{"formula": "α-cristobalite SiO2(101) with 4.9 single silanols per nm², after replacing 3.7 OH per nm² by F", "case": "1.63 nm² cell", "xc": "r2SCAN+rVV10", "remark": "from a provisional projection", "mean F-Si ICOHP for added F bonded to 1 Si [eV]": -9.15, "ICOBI-derived mean bond order of F–Si bonds formed by added F having 1 Si in the first coordination shell": 0.68}
{"formula": "initially bare Si(100), with buckled dimers (p(2×2)), after adsorbing 0.8 HF per nm²", "case": "1.18 nm² cell", "xc": "r2SCAN+rVV10", "remark": "from a provisional projection", "mean F-Si ICOHP for added F bonded to 1 Si [eV]": -7.99, "ICOBI-derived mean bond order of F–Si bonds formed by added F having 1 Si in the first coordination shell": 0.65}